Computed values

crystal	system	method	remark	core-level O 1s binding-energy shift (relative to its element's mean in the defect-free film) [eV]
underdense amorphous InGaZnO4 of density 5.53 g/cm³	O atom (neighbours Ga at 1.87 Å (which has 4 O), Zn at 1.96 Å (4 O), Zn at 2.02 Å (4 O), Zn at 2.07 Å (4 O)), sample 7, generated by quenching, no defect introduced	HSE06 ΔSCF on r2SCAN geometries	not checked against measurements; a learned potential made the glass	0.68